Calculated properties

[r2SCAN+rVV10] Cs1 I6 La1 Tl2 in R3: cell volume per atom = 49.7 Å^3/atom
[HSE06] cuprosklodowskite (CuU2Si2O10(OH)2·6H2O): theoretical direct band gap = 4.14 eV, theoretical fundamental gap including spin–orbit effects = 4.09 eV